With PBEsol on r2SCAN+rVV10 geometries, we obtain for (001)-oriented polar orthorhombic Hf0.5Zr0.5O2 (space group Pca2_1) between short-circuited (110)-oriented molybdenum electrodes (8 cation planes thick, ordered alloy, bcc Mo strained to fit the film, abrupt single-domain model, polarization counted from cubic fluorite, with Hf in place of all the outermost cations at its top interface, polarized away from the top interface) (remark: not checked against measurements) a shift of the top interface's electron barrier from the stoichiometric interface's of -0.02 eV.